Calculated properties

α-cristobalite SiO2(101) surface with 4.9 single silanol groups per nm², Cl atom (in ClH2OSi; bonded to Si) of the adsorbed product of the step O-SiHCl2* + H2O → O-SiHCl(OH)* + HCl (earlier: SiHCl3 binds at O-H and loses Cl as HCl), coverage 0.61 per nm²
functional: HSE06 ΔSCF on r2SCAN+rVV10 geometries
remark: not checked against measurements; the product may have lower forms
Cl 2p3/2 BE shift (reference: Cl attached to Si in SiHCl3 vapor): -0.82 eV

hydroxylated α-Al2O3(0001) surface with 15.3 bridging OH groups per nm², Cl atom (bonded to In; accepting an H bond from O; one of 3 alike) of intact adsorbed InCl3, coverage 0.73 per nm²
functional: PBEsol ΔSCF on r2SCAN+rVV10 geometries
remark: not checked against measurements
Cl 2p3/2 BE shift (reference: Cl attached to In in InCl3 vapor): -3.45 eV

clean Cu(111), Cl atom (bonded to 3 Cu of the surface) of the adsorbed product of the step MoOCl4 → MoOCl3* + Cl*, coverage 1.14 per nm²
functional: RPBE ΔSCF on r2SCAN+rVV10 geometries
remark: not checked against measurements; may be in another magnetic state; the product may have lower forms
Cl 2p3/2 core-electron binding energy shift (ΔCEBE) relative to Cl bound to Mo in an isolated MoOCl4 molecule once the adsorbate-free substrate's work function is added: -2.80 eV

clean W(110), Cl atom (bonded to Mo, and to 3 W of the surface; one of 2 alike) of intact adsorbed MoCl5, coverage 0.88 per nm²
functional: RPBE ΔSCF on r2SCAN+rVV10 geometries
remark: not checked against measurements; may be in another magnetic state; at best metastable, as a reacted form is lower
Cl 2p3/2 core-electron binding energy shift (ΔCEBE) relative to Cl bound to H in an isolated HCl molecule once the adsorbate-free substrate's work function is added: -3.15 eV

Ru(0001), with a quarter layer of O in hcp hollows (2×2), Cl atom (bonded to In, and to Ru of the surface; one of 2 alike) of intact adsorbed InCl3, coverage 0.99 per nm²
functional: RPBE ΔSCF on r2SCAN+rVV10 geometries
remark: not checked against measurements; partly dissociated, with a bond stretched by over 18%; at best metastable, as a reacted form is lower
Cl 2p3/2 core-electron binding energy shift (ΔCEBE) relative to Cl bound to In in an isolated InCl3 molecule once the adsorbate-free substrate's work function is added: -3.22 eV

(111)-oriented silicon with its outermost atoms capped 1:1 by OH, Cl atom (in Cl3Hf; bonded to Hf; one of 3 alike) of the adsorbed product of the step O-H* + HfCl4 → O-HfCl3* + HCl, coverage 0.87 per nm²
functional: PBEsol ΔSCF on r2SCAN+rVV10 geometries
remark: not checked against measurements; an idealized termination; the product may have lower forms
Cl 2p3/2 BE shift (reference: Cl attached to Hf in HfCl4 vapor): -3.13 eV

fluorinated wurtzite ZnO(10-10), with 11.9 F per nm², Cl atom (in Cl3Hf; bonded to Hf, and to 2 Zn of the surface) of reacted HfCl4 (split into Cl3Hf (on F, O and Zn) and Cl (on Zn)), coverage 0.75 per nm²
functional: r2SCAN ΔSCF on r2SCAN+rVV10 geometries
remark: not checked against measurements; the surface is metastable, as it has a lower form; other products may be lower
Cl 2p3/2 BE shift (reference: Cl attached to Hf in HfCl4 vapor): -0.10 eV
initial-state component of the Cl 2p3/2 binding energy shift with respect to Cl bound to Hf in gaseous HfCl4: 1.24 eV
Cl 2p3/2 final-state shift (screening part only) vs. Hf-bonded Cl in HfCl4(g): -1.34 eV

clean bixbyite In2O3(111) surface, Cl atom (in Cl3Hf; bonded to Hf; Cl-Hf 2.37 Å) of the adsorbed product of the step HfCl4 → HfCl3* + Cl*, coverage 0.56 per nm²
functional: HSE06 ΔSCF on r2SCAN+rVV10 geometries
remark: not checked against measurements; the product may have lower forms
Cl 2p3/2 BE shift (reference: Cl attached to Hf in HfCl4 vapor): -3.10 eV

hydroxylated (-111) surface of monoclinic HfO2 with 2.3 terminal and 2.3 bridging OH groups per nm², Cl atom (bonded to Mo) of intact adsorbed MoO2Cl2, coverage 0.76 per nm²
functional: HSE06 ΔSCF on r2SCAN+rVV10 geometries
remark: not checked against measurements
Cl 2p3/2 BE shift (reference: Cl attached to Mo in MoO2Cl2 vapor): -2.48 eV

AlN(10-10), with one F on each top Al and one H on each top N, Cl atom (bonded to Hf; one of 4 alike) of intact adsorbed HfCl4, coverage 1.08 per nm²
functional: r2SCAN ΔSCF on r2SCAN+rVV10 geometries
remark: not checked against measurements
Cl 2p3/2 BE shift (reference: Cl attached to Hf in HfCl4 vapor): -1.70 eV
initial-state component of the Cl 2p3/2 binding energy shift with respect to Cl bound to Hf in gaseous HfCl4: -0.83 eV
Cl 2p3/2 final-state shift (screening part only) vs. Hf-bonded Cl in HfCl4(g): -0.87 eV

Ir(111), with a quarter layer of O in fcc hollows (2×2), Cl atom (in AlCl2; bonded to Al, and to Ir of the surface) of reacted AlMeCl2 (split into AlCl2 (on Ir and O) and CH3 (on O)), coverage 0.98 per nm²
functional: RPBE ΔSCF on r2SCAN+rVV10 geometries
remark: not checked against measurements; other products may be lower
core-level Cl 2p3/2 binding-energy shift (relative to Cl bonded to Al in gaseous AlMeCl2, after adding the adsorbate-free surface's work function): -1.86 eV

clean Co(0001), Cl atom (in Cl2Si; bonded to Si) of reacted Si2Cl6 (split into Cl3Si2 (on Co) and 3 × Cl (on Co)), coverage 1.19 per nm²
functional: PBEsol ΔSCF on r2SCAN+rVV10 geometries
remark: not checked against measurements; other products may be lower
Cl 2p3/2 core-electron binding energy shift (ΔCEBE) relative to Cl bound to Si in an isolated Si2Cl6 molecule once the adsorbate-free substrate's work function is added: -2.35 eV

clean amorphous InGaZnO4, Cl atom (bonded to Ta; Cl-Ta 2.26 Å; one of 2 alike) of intact adsorbed TaCl5, coverage 0.86 per nm²
functional: r2SCAN ΔSCF on r2SCAN+rVV10 geometries
remark: not checked against measurements; one small patch, and a learned potential made the glass; partly dissociated, with a bond stretched by over 18%; a bond of the surface opens
ΔBE(Cl 2p3/2) vs. Cl bonded to Ta at 2.27 Å in TaCl5(g): -0.93 eV
initial-state part of the Cl 2p3/2 shift (relative to Cl bonded to Ta in gaseous TaCl5, 2.27 Å from its heavy neighbour): -0.07 eV
final-state (screening) part of the Cl 2p3/2 shift (relative to Cl bonded to Ta in gaseous TaCl5, 2.27 Å from its heavy neighbour): -0.86 eV

Mo(110) slab with a p(2×1) array of O adatoms in threefold-coordinated hollows (½ monolayer), Cl atom (bonded to Hf; one of 2 alike) of intact adsorbed HfCl4, coverage 0.89 per nm²
functional: RPBE ΔSCF on r2SCAN+rVV10 geometries
remark: not checked against measurements; at best metastable, as a reacted form is lower
Cl 2p3/2 core-electron binding energy shift (ΔCEBE) relative to Cl bound to Hf in an isolated HfCl4 molecule once the adsorbate-free substrate's work function is added: -2.47 eV

bare rutile-phase SnO2 (110) substrate, Cl atom (in ClMoO2; bonded to Mo, and to Sn of the surface) of the adsorbed product of the step MoO2Cl2 → MoO2Cl* + Cl*, coverage 0.78 per nm²
functional: r2SCAN ΔSCF on r2SCAN+rVV10 geometries
remark: not checked against measurements; the product may have lower forms
Cl 2p3/2 BE shift (reference: Cl attached to Mo in MoO2Cl2 vapor): -1.05 eV
initial-state component of the Cl 2p3/2 binding energy shift with respect to Cl bound to Mo in gaseous MoO2Cl2: 0.40 eV
Cl 2p3/2 final-state shift (screening part only) vs. Mo-bonded Cl in MoO2Cl2(g): -1.45 eV

clean Rh(111), Cl atom (bonded to Al) of intact adsorbed AlCl3, coverage 1.01 per nm²
functional: r2SCAN ΔSCF on r2SCAN+rVV10 geometries
remark: not checked against measurements; at best metastable, as a reacted form is lower
Cl 2p3/2 core-electron binding energy shift (ΔCEBE) relative to Cl bound to Al in an isolated AlCl3 molecule once the adsorbate-free substrate's work function is added: -3.18 eV
initial-state Cl 2p3/2 chemical shift referenced to Al-bonded Cl in the free AlCl3 molecule, after adding the surface's pre-adsorption work function: -0.99 eV
Cl 2p3/2 final-state shift (screening part only) vs. Al-bonded Cl in AlCl3(g), after adding the adsorbate-free surface work function: -2.19 eV

clean RuAl(110) slab, Cl atom (bonded to Al and 2 Ru of the surface; one of 2 alike) of reacted SOCl2 (split into OS (on Al and Ru) and 2 × Cl (on Al and Ru)), coverage 1.00 per nm²
functional: RPBE ΔSCF on r2SCAN+rVV10 geometries
remark: not checked against measurements; other products may be lower
Cl 2p3/2 core-electron binding energy shift (ΔCEBE) relative to Cl bound to S in an isolated SOCl2 molecule once the adsorbate-free substrate's work function is added: -2.86 eV

clean NiAl(110) slab, Cl atom (in Cl3Ge; bonded to Ge) of reacted GeCl4 (split into Cl3Ge (on Al and Ni) and Cl (on Al and Ni)), coverage 1.08 per nm²
functional: RPBE ΔSCF on r2SCAN+rVV10 geometries
remark: not checked against measurements; other products may be lower
Cl 2p3/2 core-electron binding energy shift (ΔCEBE) relative to Cl bound to Ge in an isolated GeCl4 molecule once the adsorbate-free substrate's work function is added: -3.12 eV

(111)-oriented CoSi2 with a bare surface ending in the atomic planes Si, Co, Si, Cl atom (in Cl2Si; bonded to Si; one of 2 alike) of reacted SiHCl3 (split into Cl2Si (on Co and Si), H (on Si) and Cl (on Co and Si)), coverage 0.91 per nm²
functional: r2SCAN ΔSCF on r2SCAN+rVV10 geometries
remark: not checked against measurements; other products may be lower
Cl 2p3/2 core-electron binding energy shift (ΔCEBE) relative to Cl bound to Si in an isolated SiHCl3 molecule once the adsorbate-free substrate's work function is added: -2.16 eV
initial-state Cl 2p3/2 chemical shift referenced to Si-bonded Cl in the free SiHCl3 molecule, after adding the surface's pre-adsorption work function: 0.21 eV
Cl 2p3/2 final-state shift (screening part only) vs. Si-bonded Cl in SiHCl3(g), after adding the adsorbate-free surface work function: -2.37 eV

bare NiSi(010), in the setting Pnma, whose b is the shortest axis, Cl atom (bonded to Si, and to Ni of the surface) of intact adsorbed SiH3Cl, coverage 0.89 per nm²
functional: RPBE ΔSCF on r2SCAN+rVV10 geometries
remark: not checked against measurements; the thin slab distorts; the surface is metastable, as it has a lower form; partly dissociated, with a bond stretched by over 18%; at best metastable, as a reacted form is lower
Cl 2p3/2 core-electron binding energy shift (ΔCEBE) relative to Cl bound to Si in an isolated SiH3Cl molecule once the adsorbate-free substrate's work function is added: -3.54 eV

clean MgO(100) slab, Cl atom (bonded to Si, and to Mg of the surface) of intact adsorbed SiMe3Cl, coverage 0.71 per nm²
functional: HSE06 ΔSCF on r2SCAN+rVV10 geometries
remark: not checked against measurements; at best metastable, as a reacted form is lower
Cl 2p3/2 XPS chemical shift from Cl bound to Si in gas-phase chlorotrimethylsilane (TMSCl): -0.48 eV

bare GaAs(110), Cl atom (in Cl3Si; bonded to Si; one of 3 alike) of reacted SiCl4 (split into Cl3Si (on As) and Cl (on Ga)), coverage 0.74 per nm²
functional: r2SCAN ΔSCF on r2SCAN+rVV10 geometries
remark: not checked against measurements; other products may be lower
Cl 2p3/2 BE shift (reference: Cl attached to Si in SiCl4 vapor): -1.70 eV
initial-state component of the Cl 2p3/2 binding energy shift with respect to Cl bound to Si in gaseous SiCl4: 0.32 eV
Cl 2p3/2 final-state shift (screening part only) vs. Si-bonded Cl in SiCl4(g): -2.02 eV

(0001)-oriented 4H-SiC with a single OH attached to every outermost silicon atom, Cl atom (in ClMoO2; bonded to Mo) of the adsorbed product of the step O-H* + MoO2Cl2 → O-MoO2Cl* + HCl, coverage 1.02 per nm²
functional: r2SCAN ΔSCF on r2SCAN+rVV10 geometries
remark: not checked against measurements; an idealized termination; the product may have lower forms
Cl 2p3/2 BE shift (reference: Cl attached to Mo in MoO2Cl2 vapor): -3.21 eV
initial-state component of the Cl 2p3/2 binding energy shift with respect to Cl bound to Mo in gaseous MoO2Cl2: -2.01 eV
Cl 2p3/2 final-state shift (screening part only) vs. Mo-bonded Cl in MoO2Cl2(g): -1.20 eV

O-terminated TiN(111) (1 ML of O on the sites of the next N layer, with H on one third of the O atoms), Cl atom (in Cl3Hf; bonded to Hf; one of 3 alike) of the adsorbed product of the step O-H* + HfCl4 → O-HfCl3* + HCl, coverage 1.08 per nm²
functional: PBEsol ΔSCF on r2SCAN+rVV10 geometries
remark: not checked against measurements; an idealized termination; the product may have lower forms
Cl 2p3/2 core-electron binding energy shift (ΔCEBE) relative to Cl bound to Hf in an isolated HfCl4 molecule once the adsorbate-free substrate's work function is added: -4.04 eV